First-principles data

Task: estimate the r²SCAN+rVV10 result for MeOH adsorbed on bare wurtzite ZnO(10-10) (undissociated, 0.75 molecules/nm²).
Answer: shortest interfacial O-Zn bond, adsorbate O to substrate Zn 2.03 Å, shortest H-bond donated by the adsorbate (O–H···O, H···acceptor distance) 1.57 Å, largest change in d(O–H) from the free to the adsorbed molecule 0.057 Å, largest change in d(C–O) from the free to the adsorbed molecule 0.016 Å and largest change in d(C–H) from the free to the adsorbed molecule -0.004 Å